Q: What does ωB97M-V/SMD//B3LYP-D4 with 12 explicit outer waters give for [PtCl(OH)₄(H₂O)]- in aqueous media (singlet octahedral complex)?
A: The total intrinsic atomic orbital charge on the outer waters is -0.44 e.

Q: What does rev-vdW-DF2 give for the reaction Ti(NH2)Br3* → Ti(NH2)Br2* + Br* on N/Ti-terminated TiN(100) (remark: this method missed its lab check)?
A: The activation barrier from the adsorbed reactant is 0.92 eV.

Q: What does HSE06 on r²SCAN geometries give for an O atom (bonded to 2 In, 1 Ga and 1 Zn at 1.88 to 2.49 Å) in a-In–Ga–Zn–O with cation ratio In:Ga:Zn = 1:2:1 (non-defective cell, melt-quench realization 2) (remark: such values missed their lab check; a learned potential made the glass)?
A: The quadrupole coupling C_Q of ¹⁷O is -3.99 MHz.

Task: estimate the HSE06 ΔSCF on r²SCAN geometries result for an O atom (neighbours Ga at 1.91 Å (which has 4 O), Zn at 2.00 Å (3 O), In at 2.13 Å (5 O); 2.35 Å from the defect) at an O vacancy holding one H (charge -1; as H on metal; the missing O was bonded to 1 In, 1 Ga and 2 Zn; nearest metals Zn at 1.6 Å, In at 2.0 Å, In at 2.2 Å, Zn at 2.3 Å and Ga at 3.0 Å) in a-In–Ga–Zn–O with cation ratio In:Ga:Zn = 4:2:3 (remark: not checked against measurements; a learned potential made the glass; it may ionize in a larger cell; metals trap two of the electrons, and in HSE06 such forms are almost never as stable as charge +1; without the cell's charged background, about 0.2 eV higher per unit of positive charge).
Answer: core-level O 1s binding-energy shift (relative to its element's mean in the defect-free film) -0.38 eV

Task: estimate the HSE06 ΔSCF result for an O atom (bonded to 1 H at 1.00 Å and 2 Al at 1.77 to 1.80 Å; bonded to the added H; 1.2 Å into the amorphous Al2O3 from the interface) at interstitial H (charge +1; 0.4 Å into the amorphous Al2O3 from the interface) in a stack of a-Al₂O₃-coated a-SiO₂ (remark: atoms' shifts narrowly missed their lab check; one small model of the interface).
Answer: core-level O 1s binding-energy shift (relative to the mean line inside the amorphous Al2O3 without the defect) 2.65 eV

Task: estimate the HISS result for mercury replacing hafnium (HgHf) in monoclinic hafnium oxide (#14) (net spin moment: 1 μB for charge -3, 0 μB for charge -4, metastable defect configuration for charge -3) (remark: one charge is never the lowest (negative U); it has rearranged away from the named sites; the host also self-traps holes; such barriers missed their lab check, and real ones can be far lower).
Answer: Marcus capture barrier (hole capture at charge -4) 1.45 eV

Q: What does transition-state theory on rev-vdW-DF2//r²SCAN+rVV10 give for the reaction Mo(CO)6 → Mo(CO)5* + CO* at a full inhibitor layer of (dimethylamino)trimethylsilane (bound by SiMe3(NMe2) → SiC5H14N* + ½ H2; 2.0 per nm²) on bare Mo(110) surface (surface cell area 1.54 nm², p = 10 Pa) (remark: not checked against measurements; from a constrained structure, not a true saddle; its electronic state is in doubt; the inhibitors move aside, over an unknown barrier; the rate leaves out the wait in a deeper state, so may be far too fast; the top may be a constrained point on the way into the layer; with estimated vibrations)?
A: The Arrhenius activation energy of the reaction from the adsorbed state (250 °C) is 0.74 eV and the log10 of the rate constant of the reaction from the adsorbed state in s⁻¹ (250 °C) is 3.6.

Task: estimate the rev-vdW-DF2 result for TiCl₂ on Si/Ti-terminated Ti₅Si₃(0001) (remark: the program warned about an electronic state; some starts fell apart, so it may be short-lived).
Answer: shortest bond from adsorbate Ti to surface Ti 2.59 Å, shortest bond from adsorbate Ti to surface Si 2.61 Å, shortest bond from adsorbate Cl to surface Ti 2.47 Å and longest Ti-Cl bond length within the adsorbate 2.42 Å

Task: estimate the LDA result for Be-alloyed rock-salt MgO containing 4 Be in place of Mg per 16 formula units ((111) epilayer with 0% biaxial strain, single SQS realization, P1 symmetry, pseudocubic lattice constants a ≤ b ≤ c) (remark: the same calculation in PBEsol on the r2SCAN+rVV10 structure missed its lab check; for one orientation of the dopants).
Answer: optical permittivity along a 3.14, optical permittivity along b 3.15 and optical permittivity along c 3.14

Task: estimate the r2SCAN result for a vacant O site near the interface of orthorhombic-phase Hf₀.₅Zr₀.₅O₂(100) on amorphous SiO₂ (distance to interface 2 = 5.8 Å, in a-SiO₂, Si coordination number 2) (remark: one site in one model; the same calculation in HSE06 missed its lab check).
Answer: transition level above valence band of orthorhombic Hf0.5Zr0.5O2 (+2/0) 0.32 eV

Task: estimate the RPBE on rescaled r²SCAN geometries result for a free-standing 0.81 nm diameter [111] nanowire of RhAl (Pm-3m) (20 atoms per repeat, as Al10Rh10, 300 K, current along the wire) (remark: not checked against measurements).
Answer: ballistic conductance 3.52 G₀, ballistic conductance per cross-sectional area 0.519 ×10¹⁵ S/m², ratio to the bulk's ballistic conductance per area 1.22 and ratio to the bulk's conductivity (at the same constant relaxation time) 0.695

Task: estimate the ωB97X-D3(BJ) result for gaseous HfCl(NMe2)2⁺ (singlet, cation of: chlorobis(dimethylamido)hafnium).
Answer: Hf-Cl distance 2.315 Å, shortest Hf-N distance (center to ligand) 1.950 Å, longest Hf-N distance (center to ligand) 1.964 Å, smallest Cl-Hf-N angle 111 degrees, largest Cl-Hf-N angle 113 degrees and N-Hf-N angle 111 degrees

Task: estimate the r²SCAN-D4//ωB97X-D3(BJ) result for MoFCl₄⁻ formation by electron attachment to gas-phase MoFCl₅ with loss of a neutral chlorine atom (remark: not checked against measurements).
Answer: thermochemical threshold energy at 0 K -1.97 eV

Task: estimate the transition-state theory on rev-vdW-DF2//r²SCAN+rVV10 result for the reaction P(SiH3)3(g) → P(SiH3)2* + SiH3* (dissociative adsorption) at the two atoms of one dimer (bare Si and bare Si) on otherwise H-covered Si(001) with a (2×1) reconstruction (periodic surface cell, 2.36 nm²) (remark: r2SCAN+rVV10 missed its lab check on barriers).
Answer: log10 of the rate of crossing the barrier in s⁻¹ (from the gas at 1 Torr, per free site, 1000 °C) 4.2, log10 of the rate constant of crossing the barrier in s⁻¹ (from the adsorbed state, 400 °C) 10.8, log10 of the rate constant of crossing the barrier in s⁻¹ (from the adsorbed state, 600 °C) 11.2, log10 of the rate constant of crossing the barrier in s⁻¹ (from the adsorbed state, 800 °C) 11.5 and log10 of the rate constant of crossing the barrier in s⁻¹ (from the adsorbed state, 1000 °C) 11.7

Task: estimate the LAK on r²SCAN geometries result for a Ga atom (neighbours O at 1.80, 1.83, 1.83 and 1.89 Å; nearest metal Zn at 2.90 Å; 4.4 Å from the defect) at an O vacancy holding two H (charge +1; as H2; the missing O was bonded to 1 In, 1 Ga and 1 Zn; nearest metals In at 2.1 Å, Zn at 2.4 Å, Zn at 2.9 Å, Ga at 3.0 Å and Ga at 3.2 Å) in amorphous InGaZnO₄ quenched at 3 K/ps (remark: a learned potential made the glass; it may ionize in a larger cell; this form is never the stable one in HSE06).
Answer: net s spin on the atom (in its PAW sphere) 0.006 electrons, net p spin on the atom (in its PAW sphere) 0.006 electrons and net d spin on the atom (in its PAW sphere) 0.001 electrons

Task: estimate the r²SCAN with half a core hole result for an O atom (neighbours Ga at 1.89 Å (which has 4 O), Ga at 1.90 Å (4 O), Ga at 1.91 Å (4 O)) in a-In–Ga–Zn–O with cation ratio In:Ga:Zn = 1:3:6 (sample 4, generated by quenching, no defect introduced, smeared by 1 eV, energy axis anchored to the peak position measured for ZnO) (remark: not checked against measurements; a learned potential made the glass).
Answer: peak cross-section of the O K-edge absorption (the only peak) 1.30 Mb